Task: estimate the r2SCAN+rVV10 result for one CO molecule in SiBCN glass (H atomic fraction 8%, model stoichiometry Si<sub>28</sub>B<sub>24</sub>N<sub>54</sub>C<sub>8</sub>H<sub>10</sub>) (site of lowest insertion energy in one supercell, nearest atom of the unperturbed glass 2.71 Å from its center, tightest contact C–H 2.39 Å) (remark: not checked against measurements; the glass is a bond-switching model; for the intact gas, which may also react with the glass).
Answer: solution energy (from the free gas, negative if bound) -0.33 eV and zero-point correction to the solution energy 0.04 eV

Q: What does HSE06 hybrid DFT give for O interstitial in amorphous In-Zn-O (In:Zn = 5:1) (E<sub>F</sub> = E<sub>c</sub>, μ = ½E(O<sub>2</sub>), O_a–O_b peroxo species when q = 0, r(O_a–In) = 2.11, 2.17 Å, r(O_b–In) = 2.12, 2.16 Å) (remark: a learned potential made the glass; not checked against measurements, and a related check on crystals missed; one site in one model; includes a lasting rearrangement of the glass)?
A: The formation energy (charge -2) is -0.11 eV.

Q: What does RPBE//rev-vdW-DF2 give for CCHCHC(C)O* → CCHCHCC* + O* on Rh(211) (remark: not checked against measurements)?
A: The reaction energy (each species adsorbed separately) is 0.10 eV.

Q: What does r2SCAN ΔSCF on r2SCAN+rVV10 geometries give for a surface Si atom (bonded to 3 Si, and to O of the adsorbate; level with the adsorbate-free surface's top heavy atom) beside reacted butanal (turned into C4H9O (with H from the slab, on Si)) on H–Si(100)(2×1) with one Si–H bond per dimer atom (θ = 0.85 nm⁻²) (remark: other products may be lower)?
A: The core-level Si 2p3/2 binding energy (from the vacuum level of the adsorbate-free surface, calibrated to one measured line) is 104.68 eV, the core-level Si 2p3/2 binding-energy shift (relative to the substrate's own line) is 0.83 eV, the initial-state part of the Si 2p3/2 shift (relative to the substrate's own line) is 0.47 eV and the final-state (screening) part of the Si 2p3/2 shift (relative to the substrate's own line) is 0.36 eV.

Q: What does RPBE//r2SCAN+rVV10 give for the reaction BH3(g) → BH2* + H* (dissociative adsorption; BH2 goes to the Sb atom and H to the Si atom) at the two atoms of one dimer (bare Si and bare Sb) on clean silicon (001) surface with a 2×1 reconstruction (lateral cell area of 2.36 nm²) (remark: not checked against measurements; the adsorbed state is at another site)?
A: The adsorption energy before reaction (negative if bound) is -1.67 eV.

Task: estimate the DFT-LDA result for polar orthorhombic (Pca21) HfO<sub>2</sub> with Sr on 3.12% of the cation sites and compensating vacancies on 1.56% of the O sites (film orientation (111), biaxial strain +2%, one Hf<sub>31</sub>SrO<sub>63</sub> SQS, switching path: uniform, via tetragonal) (remark: the same calculation in r2SCAN+rVV10 missed its lab check; the tetragonal structure is no minimum here, so the path may pass by others; real films switch at far lower fields).
Answer: intrinsic coercive field from the path's steepest slope (forward) 11.5 MV/cm and intrinsic coercive field from the path's steepest slope (backward) 9.4 MV/cm

Task: estimate the HSE06 hybrid DFT result for Pt-doped 2H-MoS<sub>2</sub> monolayer (free-standing) with Pt replacing Mo and a neighbouring adsorbed H atom (remark: a hybrid suits the metal reservoir poorly; a lower bound, as the guest's own compounds aren't counted; not checked against measurements).
Answer: formation energy when neutral (Mo-rich, with Pt from fcc Pt and H from H2 gas) 4.44 eV and formation energy when neutral (S-rich, with Pt from fcc Pt and H from H2 gas) 1.52 eV

Task: estimate the B2GP-PLYP-D3(BJ)//ωB97X-D3(BJ) result for the gas-phase ion-pair formation e⁻ + NEtMe → CH3CH2NCH2⁺ + H⁻ + e⁻ (parent molecule: ethylmethylaminyl radical) (remark: not checked against measurements).
Answer: thermochemical threshold energy at 0 K 9.74 eV

Q: What does r2SCAN meta-GGA give for the Σ3 (111)[1-10] symmetric tilt grain boundary in bcc Mo (uniaxial tensile strain along the GB normal, no Poisson contraction, 0 K, 30-site bicrystal, narrowest width 4.5 Å, GB separation 14 Å, cutoff energy 520 eV)?
A: The mean lateral stress (at the highest normal stress, tension positive) is 25.9 GPa and the shear stress on the boundary plane (at the highest normal stress) is 0.0 GPa.

Q: What does ωB97M-V//ωB97X-D3(BJ) give for the gas-phase dissociative electron attachment e⁻ + SiMe3(nPr) → SiMe3⁻ + nPr (remark: not checked against measurements)?
A: The thermochemical threshold energy at 0 K is 2.94 eV.

Q: What does r2SCAN+rVV10 + SOC give for a vacancy of As in free-standing monolayer arsenene (buckled honeycomb) (remark: such values missed their lab check)?
A: The transition level above valence band (0/-1) is 1.41 eV, the transition level below conduction band (0/-1) is 0.38 eV and the transition level relative to the vacuum level (0/-1) is -4.13 eV.

Task: estimate the transition-state theory on rev-vdW-DF2//r2SCAN+rVV10 result for the reaction AlMe2(OiPr) → AlMe(OiPr)* + Me* (AlMe2(OiPr) = isopropoxodimethylaluminium) on clean Cu(111) (0.88 nm² supercell, gas pressure 10 Pa) (remark: this method missed its lab check on sticking probabilities; the product can fall back, so it assumes a further step that takes 1 s).
Answer: log10 of the net rate per site in s⁻¹, ignoring competing reactions (150 °C) -3.5, log10 of the net rate per site in s⁻¹, ignoring competing reactions (250 °C) -5.6, log10 of the net rate per site in s⁻¹, ignoring competing reactions (350 °C) -7.0 and log10 of the net rate per site in s⁻¹, ignoring competing reactions (450 °C) -8.0

Q: What does HSE06 hybrid DFT give for Y2Au2In (P4/mbm) (r2SCAN structure)?
A: The mean Fermi velocity is 6.00 ×10⁵ m/s.

Task: estimate the rev-vdW-DF2//r2SCAN+rVV10 result for the ligand transfer F* + SiCl2(CH3)2 → Cl* + SiFCl(CH3)2, which hands Cl to a top Hf atom (originally bonded to 5 F and 3 O) on fluorinated (-111) surface of monoclinic HfO<sub>2</sub> with 18.3 F atoms per nm² (A = 1.31 nm² per surface cell) (remark: r2SCAN+rVV10 missed its lab check on barriers; a lower path may exist; includes a rearrangement after desorption; the starting site has a lower form; the surface is metastable, as it has a lower form).
Answer: overall barrier (largest rise from any state to a later one, desorption included) 1.37 eV

Task: estimate the DFT (PBEsol) result for LiCa2Ge3 (Pnnm) (r2SCAN structure, axes c < a < b).
Answer: mean Fermi velocity 5.60 ×10⁵ m/s

Q: What does PBE0-D3(BJ)//ωB97X-D3(BJ) give for the gas-phase dissociative electron attachment e⁻ + SnH2Br2 → SnHBr2⁻ + H (remark: not checked against measurements)?
A: The thermochemical threshold energy at 0 K is -0.37 eV.